Computed values

Cr2SrAs2 in I4/mmm, neutral vacancy on the As sublattice, 25-atom cell | DFT-PBEsol (remark: not the ground state; doubtful) | average displacement of first-nearest-neighbor atoms away from the defect site: -0.270 Å | max. displacement of host atoms: 0.540 Å
Sn3CoFe2 in Cmmm, Ga incorporated on the Co sublattice, 1 in 6 | DFT-r2SCAN | lattice parameter a: 5.318 Å | length of lattice vector b: 9.195 Å | c: 4.533 Å | average bond length at the dopant site (10 nearest neighbors): 2.740 Å | volumetric strain based on volume per atom: 1.212 %
(010)-oriented In2NiDy surface in Cmcm, 10.2 Å film | DFT-PBEsol | magnetic moment: 1.2 μB per atom
CrAlF6 in R-3, Cd substituting for Al, 1 in 4 | DD-r2SCANH | calculated widest DOS gap near the Fermi level E_F: 6.630 eV | calculated energy gap between occupied and unoccupied states: 0.000 eV | total spin moment m_s of the cell: 11 Bohr magnetons | largest atomic spin magnetic moment: 2.613 Bohr magnetons
Nb8V2Mo in C2/m, (100) surface, 22.6 Å film | r2SCAN+SOC | workfunction: 4.0 eV
WTa2Hf2C5 in R-3m, vanadium incorporated on the W sublattice, 1 in 4 | DFT-PBEsol | substitutional energy: -1.3 eV
In3MoZr4 in P4/mmm, Hf incorporated on the Zr sublattice (13-fold site), 1 in 16 | PET-MAD-S 1.6 (machine-learned potential) | substitutional energy: 0.0 eV
L12 Pt3Cr in Pm-3m, Hf incorporated on the Cr sublattice, 1 in 8 | r2SCAN-L (remark: doubtful: it includes the strain energy of another functional's geometry) | substitutional energy: -3.2 eV
Ga4PAs3 in P3m1, neutral P-on-Ga antisite defect (site 7 of 8), 48-atom cell, from the pure elements | DFT-r2SCAN | formation energy E_f: 2.8 eV
MgCd4S5 in R3m | MACE-MPA-0 (machine-learned potential) | cell volume per atom: 26 Å³/atom
AlRhRuNb in P4mm | DFT-PBEsol | C13: 192.3 GPa | C33: 306.2 GPa | C44: 110.7 GPa | ν_H: 0.321 | longitudinal wave velocity of the polycrystalline aggregate: 6.127 km/s | aggregate shear-wave velocity V_S: 3.148 km/s
Bi2Na3K3 in P3m1, Rb incorporated on the K sublattice (next to 4 Bi, 1 K and 6 Na), 1 in 12 | AM05 (remark: doubtful: it includes the strain energy of another functional's geometry) | substitutional energy: 0.1 eV